Computed values

Within PBE, Ni4SnSi [P-6m2] is found to have a volume of 12.6 Å³/atom. Within PBE+U, Rb2FeZnF6 [R3m] is found to have a net moment of 0.40 μB/atom. Within PBE, MgCdW2O6 [Pmn2_1] (remark: doubtful: the average over energy may be far from the value at the Fermi level itself, and can even change the other way) is found to have a density of states within about 0.4 eV of the Fermi level of 0.362 states/eV per atom. RbPdIn [F-43m] (P = 1.5 GPa) was studied in LDA, where its volume equals 26.9 Å³/atom. Within PBEsol, WMo4 [I4/mmm] is found to have a density of states within about 0.2 eV of the Fermi level of 0.944 states/eV per atom. Within PBEsol, Ba2SrTi3O9 [P4mm] (-1.2% isotropic strain within the (001) plane) is found to have a calculated smallest direct gap of 2.358 eV. Sr2YSbO6 [Fm-3m] was studied in PBE, where its mean electron mass equals 0.37 m_e. Within MACE-MPA-0+D3(BJ) (machine-learned potential), InGaAl2Sb4 [P-4m2] is found to have a volume of 30.2 Å³/atom.